CdS [P63mc, No. 186], sheared by +1.2% between the [11-20] and [1-100] axes
functional: PBE
hole eff. mass (directional harmonic avg.): 0.339 m₀
elastic strain energy: 0.205 meV per atom
shear component of the stress tensor: 0.212 GPa
measured: unstrained CdS (wurtzite, P63mc): hole mass = 0.8 m_e

TiSiN2O [Cc, No. 9]
functional: PBEsol
remark: doubtful
hole eff. mass (directional harmonic avg.): 2.187 m₀

NaInO2 [R-3m]
functional: PBEsol
remark: doubtful
hole eff. mass (directional harmonic avg.): 1.447 m₀

CrSbO4 [Cmcm, No. 63]
functional: r2SCAN
remark: not the ground state; doubtful
hole eff. mass (directional harmonic avg.): 1.886 m₀

KLaSn2O6 [Fm-3m]
functional: r2SCAN
remark: doubtful
hole eff. mass (directional harmonic avg.): 1.131 m₀

ordered In0.75Ga0.25N [P63mc, No. 186], (10-10) plane strained biaxially by -1%
functional: LDA
remark: doubtful: the gap is so narrow that the bands may be inverted
hole eff. mass (directional harmonic avg.): 0.107 m₀

LiInBr4 [Cmmm, No. 65]
functional: r2SCAN
hole eff. mass (directional harmonic avg.): 1.193 m₀

Hf2ZrTiO8 [Pmm2, No. 25], pressure: 5 GPa
functional: optB88-vdW
remark: doubtful: the differences between the cells may be largely numerical noise or rounding
hole eff. mass (directional harmonic avg.): 1.176 m₀

PbFCl-type BaFCl
functional: WC
hole eff. mass (directional harmonic avg.): 1.504 m₀

AlInPAs [R3m, No. 160], (11-20) plane strained biaxially by +0.8%
functional: LDA
hole eff. mass (directional harmonic avg.): 0.177 m₀
average in-plane stress (tensile positive): 1.151 GPa

Pb5ZnS5Se [P2, No. 3]
functional: PBEsol
remark: doubtful
hole eff. mass (directional harmonic avg.): 0.426 m₀

HfZrN2O [Cm, No. 8], (010) plane strained biaxially by +4.5%
functional: PBEsol
hole eff. mass (directional harmonic avg.): 1.131 m₀
elastic strain energy: 62.39 meV per atom
average in-plane stress (tensile positive): 18.08 GPa